[GAM] Ca2SrTe3 [P-3m1, No. 164]: volume = 36.2 Å³/atom
[vdW-DF-C09] CaN2 (calcium diazenide) [I4/mmm, No. 139]: density of states within about 0.2 eV of the Fermi level = 0.441 states/eV per atom, mean Fermi velocity = 5.535 10⁵ m/s, Drude plasma energy (mean over directions) = 5.579 eV, Drude plasma energy (in the basal plane) = 4.623 eV, Drude plasma energy (along c) = 7.116 eV, resistivity times mean free path, ρλ (mean over directions) = 9.708 10⁻¹⁶ Ω m²
[CAM-B3LYP] SrPb2O2Cl2 [C2/m]: computed smallest direct gap = 6.290 eV
[PET-OMAD-S+D3(BJ) (machine-learned potential)] ZnHgCaS3 [P3m1, No. 156] (remark: without LO-TO splitting): highest zone-center phonon frequency = 351 cm-1
[DFT (PBEsol)] Ga3Ti4Si5 [Cm, No. 8]: lowest optical phonon at the zone centre (negative if imaginary) = 122.7 cm⁻¹
[DFT (r2SCAN)] MoTiSi3C5 [P3m1, No. 156], +1% biaxial strain in the (0001) plane: strain normal to the (0001) plane = -0.498 %
[HSE12s] Sn4Mn4InLi3 [I4mm, No. 107]: density of states within about 0.4 eV of the Fermi level = 0.294 states/eV per atom, spin polarisation near the Fermi level = 26.42 %, largest spin moment on one atom = 4.599 μB
[DFT (PBEsol)] BaCdAsH [P4/nmm]: elastic Debye temperature = 239.8 K
[PET-OMat-S (machine-learned potential)] MnNi5P [P4/mmm]: lowest optical phonon at the zone centre (negative if imaginary) = 144.7 cm⁻¹
[r2SCAN+SOC] Au2Pd2Sr2Si3Ge [C2, No. 5]: formation energy = -0.65 eV/atom
[hybrid DFT (HSE06)] ilmenite CdSnO3 [R-3], +1.5% uniaxial strain along [11-20]: computed smallest direct gap = 2.845 eV, energy relative to the unstrained cell = 1.658 meV/atom, uniaxial stress, positive in tension = 2.761 GPa; vs measured: unstrained CdSnO3 (ilmenite, R-3): band gap 3.07 eV
[PET-OMAD-S (machine-learned potential)] Cd6STe5 [C222, No. 21]: formation energy = -0.41 eV/atom
[DFT (PBEsol)] ordered LiCl0.75Br0.25 [Pm-3m, No. 221], -1.2% biaxial strain in the (001) plane: volume = 16.9 Å³/atom
[hybrid DFT (HSE06)] In2Sc2YN5 [Cm, No. 8], +4.5% biaxial strain in the (001) plane, other dimensions held: computed band gap = 2.25 eV
[GFN1-xTB (tight binding)] Si3GeSn2 [I-4m2, No. 119]: volume = 25.7 Å³/atom
[DFT (r2SCAN)] RhSrBaGe [R3m, No. 160]: formation energy = -0.57 eV/atom